DFT results

first intermediate in the aqueous cleavage of the Si-B bond of Si(OH)3-BH3⁻ (a cluster model of boron-doped silicon) by F⁻, 3 further explicit waters, etchant at 1 mol/L, dissociative path; at this point: with the bond whole by B3LYP-D4/C-PCM (remark: continuum solvation is poor at so high a charge) => Si-B distance (bond to the leaving group) 2.557 Å